First-principles data

PBEsol gives Y3Si6N11 (P4bm) (remark: doubtful) an average electron effective mass of 1.93 m0.